| formula | system | theory | remark | min E_seg vs. substitutional solute in bulk NiSi (E_seg < 0: segregation favored) [eV] |
|---|---|---|---|---|
| substitutional Zn on Si sites at the (110) twin boundary of MnP-type NiSi | one solute atom per 0.68 nm² | DFT-r2SCAN | not checked against measurements | -0.35 |